Calculated properties

When V4Ga3Si5 (space group P1) is calculated with DFT (PBEsol) (remark: doubtful: the reference from which the result counts may be unsound), the alloy formation enthalpy from the Fddd parent compounds VGa2 and VSi2 is -11.85 meV atom⁻¹.